Calculated properties

formula	symmetry	case	method	remark	result	experiment
Ag2PbSiO4	I-4	-	rMGGAC	-	computed band gap 1.9 eV	-
V2Cr2Al5	Immm, #71	+2% isotropic strain within the (001) plane	LDA	doubtful	net moment 0.2 μB per atom	-
Al4Zr2C5	R-3m, #166	+1.5% isotropic strain within the (10-10) plane	GGA-PBEsol	-	density of states within about 0.4 eV of the Fermi level 0.174 states/eV per atom; energy relative to the unstrained cell 6.459 meV/atom; mean in-plane stress, positive in tension 5.769 GPa	-
NbTi2SSe5	P3m1, #156	-	HSE	-	computed band gap 0.0 eV	-
ordered Cd0.625Hg0.375S	P3m1, #156	-	r²SCAN	-	mean electron mass 0.09 electron masses	-
β-cristobalite-type GeO2	I-42d, #122	-	evGW0@r²SCAN	-	computed band gap 7.1 eV	GeO2 (amorphous): optical gap 5.6 eV (absorption edge, fused glass)
Kr	Im-3m, #229	-	LDA	-	computed band gap 6.8 eV	Kr (solid, Fm-3m): band gap 11.7 eV
VW3	Immm, #71	-2.4% isotropic strain within the (010) plane	r²SCAN	-	volume 15 Å³ per atom	-
CaReSb2	P4/nmm	-	r²SCAN	-	volume 24 Å³ per atom	-
ordered Si0.25Ge0.75	I-42d, #122	-	PET-OMat-S (machine-learned potential)	-	energy of formation 0.0 eV per atom	-
Sr2LaNbO6	C2/m	-	SevenNet-l3i5+D3(BJ) (machine-learned potential)	-	lowest optical phonon at the zone centre (negative if imaginary) 21.65 cm⁻¹	-
C16H4F6P2O2	P-1, #2	-	rVV10	doubtful: two programs disagree under rVV10	hole mass (harmonic mean over directions) 2.619 m_e	-